Simulation summary

PBE0-D3(BJ)//ωB97X-D3(BJ) predicts that the gas-phase reaction SiH[N(CH3)2]3 + AlCl3 → SiCl[N(CH3)2]3 + AlHCl2 (remark: not checked against measurements) has an enthalpy of reaction at 298 K of 25.2 kJ mol⁻¹. r²SCAN-D4//ωB97X-D3(BJ) gives the protolytic ligand exchange Rh(Me-amd)(CO)2 + HBr → RhBr(CO)2 + HMe-amd in the gas phase (HMe-amd: N,N'-dimethylacetamidine, Me-amd: N,N'-dimethylacetamidinate) (remark: the same calculation in ωB97M-V missed its lab check on transition metals' reaction enthalpies) an enthalpy of reaction at 298 K of 35.1 kJ mol⁻¹.